Simulation summary

Compound, Symmetry, Theory, Result
ZrTiZnIn, P4mm, DFT-r2SCAN, shear modulus G 54.2 GPa; Young's modulus E 138 GPa; lateral contraction ratio ν 0.28; mass density 7.06 g/cc; inverse volume compressibility 103 GPa; Ranganathan–Ostoja-Starzewski anisotropy index 0.76
Ba₂MgPt₄Zn₃, P4̄m2, DFT-r2SCAN, position of the reflectivity dip 480 nm; dip reflectivity R_dip 40 %
AgSe₂O₅, Pbcn, r2SCAN shifted to the HSE06 gap, calculated absorption onset energy minus bandgap 0.07 eV; absorption threshold for vertical transitions at α = 10 μm⁻¹ 1.75 eV; α_dir(589 nm) 24 per μm; theoretical maximum power conversion efficiency of a 0.5 μm thick solar cell from direct absorption 28.7 %
Cs₂SbCl₆, I4₁/amd, r2SCAN+rVV10, density of electronic states at εF 0.27 per eV per atom
Sr₃Cu₂FeO₉, P3̄m1, DFT-r2SCAN, ΔHf -1.80 eV atom⁻¹
Mn4GeSiC2, P-6m2, DFT-r2SCAN, 3p orbital population per Si atom (occupied states) 2.9; occupied Si 3p band centre relative to EF -4.38 eV; 2p orbital population per C atom (occupied states) 3.4; occupied C 2p band centre relative to EF -5.35 eV
PdGa₂I₈, C2/m, r2SCAN+rVV10, ΔHf -0.46 eV atom⁻¹
MnZn₂Ga, I4/mmm, DFT-r2SCAN, 3d orbital population per Mn atom (occupied states) 5.8; occupied Mn 3d band centre relative to EF -2.78 eV; 3d orbital population per Zn atom (occupied states) 10; occupied Zn 3d band centre relative to EF -7.66 eV; 4s orbital population per Ga atom (occupied states) 1.5; occupied Ga 4s band centre relative to EF -6.87 eV
RbAgTiF₆, P312, DFT-r2SCAN, V/N 18.7 Å3/atom
RbGaH₂, Pnma, DFT-r2SCAN, nearest-neighbour bond length d(Ga–H) 1.65 Å; nearest-neighbour bond length d(Rb–H) 2.99 Å
Ca4SnSe5, C2/m, r2SCAN with spin–orbit coupling, VB spin splitting 0.00 meV; VB spin-splitting coefficient α 0.00 eV Å; SOC-induced conduction-band spin splitting 0.00 meV; SOC-induced spin-splitting parameter α (conduction band) 0.00 eV Å
Cs₂GeOS₂, C2/m, r2SCAN+rVV10, average Bader charge of Cs 0.82 e; average Bader charge of Ge 1.82 e; average Bader charge of O -1.30 e; average Bader charge of S -1.08 e
PtSc7Br12, R-3, DFT-HSE06, calculated VBM–CBM gap 1.19 eV
ScCuAu₄Al₂, R3̄m, DFT-r2SCAN, magnitude of e²qQ/h at the Al site 5.01 MHz; highest pure quadrupole resonance frequency of aluminum 1.50 MHz
Mg₃GeN, Pm3̄m, DFT-r2SCAN, nearest-neighbour bond length d(Mg–N) 2.12 Å; nearest-neighbour bond length d(Mg–Ge) 3.00 Å
Rb6Si10O23, P-62m, DFT-r2SCAN, "m*h,∥c 2.3 m_e"
YRhAu₂, I4̄m2, DFT-r2SCAN, zz component of the Y electric-field-gradient tensor in its principal axis system -2.64 ×10²¹ V/m²; yttrium electric field gradient (EFG) asymmetry parameter 0.00; zz component of the Rh electric-field-gradient tensor in its principal axis system 7.48 ×10²¹ V/m²; rhodium electric field gradient (EFG) asymmetry parameter 0.00
Ta₆NbRu, I4/mmm, DFT-r2SCAN, magnitude of e²qQ/h at the Ru site 29.8 MHz; highest pure quadrupole resonance frequency of ruthenium 8.94 MHz
Sc₄GaN₃, P6₃/mmc, DFT-r2SCAN, calculated VBM–CBM gap 0.00 eV
Sr₂CuAg₃Sn₄, P4̄m2, DFT-r2SCAN, mass density 6.95 g/cc
Ca5MgCu2, Immm, DFT-r2SCAN, imaginary part of the interband dielectric function at 3 eV 2.6; imaginary part of the interband dielectric function at 5 eV 2.7
C₂₆H₄₈N₂O₄, P1̄, r2SCAN+rVV10 shifted to the HSE06 gap, refractive index in the long-wavelength limit 1.60; optical dielectric constant 2.55; index of refraction n for 589 nm light 1.61; long-wavelength Δn 0.114; birefringence (λ = 589 nm) 0.124; Abbe number 54
KBaFeF₆, P312, r2SCAN+U, zz component of the K electric-field-gradient tensor in its principal axis system 2.88 ×10²¹ V/m²; potassium electric field gradient (EFG) asymmetry parameter 0.00; magnitude of e²qQ/h at the K site 4.20 MHz; highest pure quadrupole resonance frequency of potassium 2.10 MHz; zz component of the Ba electric-field-gradient tensor in its principal axis system 0.29 ×10²¹ V/m²; barium electric field gradient (EFG) asymmetry parameter 0.00
NaZnP, P4/nmm, r2SCAN shifted to the HSE06 gap, refractive index in the long-wavelength limit 2.79; optical dielectric constant 7.77; index of refraction n for 589 nm light 3.10; long-wavelength Δn 0.146; birefringence (λ = 589 nm) 0.241; absorption threshold for vertical transitions at α = 1 μm⁻¹ 2.29 eV
Sr₃Pt₄Ga₄, I4̄3m, DFT-r2SCAN, imaginary part of the interband dielectric function at 0.5 eV 66; imaginary part of the interband dielectric function at 0.75 eV 61; imaginary part of the interband dielectric function at 1 eV 45; imaginary part of the interband dielectric function at 1.25 eV 32; imaginary part of the interband dielectric function at 1.5 eV 19; imaginary part of the interband dielectric function at 2 eV 10
Mn₂CrAl, Fm3̄m, r2SCAN with spin–orbit coupling, spin magnetisation 0.88 T
Th2Ag, I4/mcm, DFT-r2SCAN, zz component of the Th electric-field-gradient tensor in its principal axis system -37.5 ×10²¹ V/m²; thorium electric field gradient (EFG) asymmetry parameter 0.00; magnitude of e²qQ/h at the Th site 2824 MHz; highest pure quadrupole resonance frequency of thorium 847 MHz
Hf3Rh2CuGaAl2, Amm2, DFT-r2SCAN, ρλ product along the least favorable axis 88.8 ×10⁻¹⁶ Ω m²
ordered ZnTe₀.₂₅Se₀.₇₅, P4̄3m, r2SCAN+rVV10, elastic constant C11 86.5 GPa; elastic constant C12 51.4 GPa; elastic constant C44 38.9 GPa
NaAg₂PuCl₆, R3̄, r2SCAN+U, Cl 3p-band center vs. VBM (occupied states) -2.99 eV
SrNi₂GeAs, I4mm, DFT-r2SCAN, imaginary part of the interband dielectric function at 3 eV 7.9; imaginary part of the interband dielectric function at 5 eV 7.9
Cr₆CN₂, P3̄1m, DFT-r2SCAN, V/N 10.4 Å3/atom